compound, space group, method, remark, mixing enthalpy with respect to I4/mmm ZrTaSi and I4/mmm TiTaSi [meV per atom]
Zr3TiTa4Si4, Amm2, TM, doubtful: it includes the strain energy of another functional's geometry, 13.13
Ta₄Ti₃ZrSi₄, Amm2, r²SCAN+SOC, doubtful: the cell and its end members may not have kept one structure, 15.20